[r²SCAN] Rb2Np3RuO12 [P-1, #2], 237Np Mössbauer spectrum: mean IS (vs. NpAl2) = -58 mm/s
[r²SCAN] Cs3CaNp2O9 [P3m1, #156], 237Np Mössbauer spectrum: mean IS (vs. NpAl2) = -67 mm/s